Simulation summary

Compound  Space group  Case  Functional  Result
RbHf6(CN2)2F21  Cm, no. 8  -  r2SCANh  formation energy from the elements -3.34 eV atom⁻¹
B2 RuAl  Pm-3m  (310) surface  DFT (r2SCAN)  γ_surf 2.71 J/m²
AgPa3N4SeS  R3m, no. 160  -  hybrid DFT (HSE06)  mean atomic volume 17.4 A^3/atom
Ir4B3  Fmm2, no. 42  -  DFT (r2SCAN)  formation energy from the elements -0.26 eV atom⁻¹